B2 RuZr by WC → average DOS within approximately ±0.2 eV of the Fermi level 0.311 states/eV per atom, mean carrier speed at the Fermi energy 6.892 10⁵ m/s